DFT results

reaction Mo(CH3C(CH2)(CH3)N)((CH3)3CN)* → Mo((CH3)3CN)* + CH3C(CH2)(CH3)N* on Mo/N-terminated β-Mo2N(001) by optB88-vdW//rev-vdW-DF2 (remark: this method puts whole depositions too far uphill; the program warned about an electronic state) → reaction energy (each species adsorbed separately) 1.19 eV
methylated amorphous SiO2 as a model for SiOCH, with 2.8 Si–CH3 nm⁻² and 1.4 OH nm⁻², reaction ethanedithiol → C2H5S2* + H* (by S-H scission, opening one of the surface's Si-O bonds; ethanedithiol = 1,2-ethanedithiol), supercell area of 1.45 nm² by rev-vdW-DF2//r2SCAN+rVV10 (remark: not checked against measurements; one patch of a glass that a learned potential made; the slab may have a lower form) → reaction energy (from the separated reactants to the adsorbed products) -0.21 eV
amorphous Al2O3 with 7.2 OH/nm², reaction [C8H17S]* + MoCl5 → Cl* + [C8H17S]MoCl4 at a full inhibitor layer of 1-octanethiol (bound by OctSH + OH* → C8H17S* + H2O; 4.5 per nm²), less one molecule per cell,, supercell area of 1.11 nm² by HSE06-D3(BJ)//r2SCAN+rVV10 (remark: not checked against measurements; in the adsorbed product the ligand only bridges to the surface; one patch of a glass that a learned potential made; the slab has a lower form) → reaction energy (from the separated reactants to the adsorbed products) -1.79 eV
reaction Ru(Me-amd)2(CO)* → Ru(Me-amd)(CO)* + Me-amd* on Ru(0001), Me-amd: N,N'-dimethylacetamidinate by RPBE//rev-vdW-DF2 (remark: this method puts whole depositions too far uphill) → reaction energy (each species adsorbed separately) -1.02 eV
the reaction NiI2* → NiI* + I* on Si-terminated NiSi2(111) by r2SCAN+rVV10//rev-vdW-DF2 (remark: this method puts whole depositions too far uphill) → reaction energy (each species adsorbed separately) -0.58 eV
TiF4* + AlCl2* → AlCl2F* + TiF3* on Al3Ti(110) (Al termination) by RPBE//rev-vdW-DF2 (remark: this method puts whole depositions too far uphill) → reaction energy (each species adsorbed separately) 0.35 eV
clean Si(001)-(2×1) under −1.5% biaxial strain, reaction Ge (adatom) + Si (top layer) → Ge (top layer) + Si (adatom) (an adatom's exchange into the top layer), surface supercell of 2.29 nm² by HSE06-D3(BJ)//r2SCAN+rVV10 (remark: not checked against measurements; a bare dimer is flat rather than buckled in some state) → reaction energy 0.29 eV
reaction MoH2(Cp)* → MoH(Cp)* + H* on Si-terminated Mo3Si(110) by rev-vdW-DF2 (remark: this method puts whole depositions too far uphill) → reaction energy (each species adsorbed separately) -0.06 eV
bare molybdenum(110), reaction Al(iBu)3 → Al(iBu)2* + iBu* (Al(iBu)3 = triisobutylaluminium), supercell area of 1.54 nm² by optB88-vdW//r2SCAN+rVV10 (remark: not checked against measurements) → reaction energy (from the separated reactants to the adsorbed products) -3.15 eV
reaction AlH(hfac)* → Al(hfac)* + H* on Ir(111), hfac: hexafluoroacetylacetonate by optB88-vdW//rev-vdW-DF2 (remark: this method puts whole depositions too far uphill; a bond is so stretched that an adsorbate may be little more than its pieces) → reaction energy (each species adsorbed separately) 0.06 eV
clean monoclinic HfO2(-111) surface, ligand transfer O* + CCl4 → O-CCl3* + Cl*, which hands Cl to a top Hf atom (originally bonded to 6 O), cell area 1.31 nm² by rev-vdW-DF2//r2SCAN+rVV10 (remark: not checked against measurements; the ligand ends on another atom) → reaction energy (from the separated reactants to the product) -2.81 eV
otherwise H-covered GaN(0001), with one Sc atom in the nearest like top site that isn't bonded to the site, reaction NH2* + H* → NH3(g) (recombinative desorption) at two neighbouring top atoms (Ga-NH2 and Ga-H), H on three top atoms in four, 1.05 nm² cell by HSE06-D3(BJ)//r2SCAN+rVV10 (remark: not checked against measurements; the surface rearranged as it relaxed) → reaction energy (to the separated products) 3.07 eV, reaction energy (to the adsorbed products, before desorption) 2.04 eV, desorption energy of the gaseous product 1.03 eV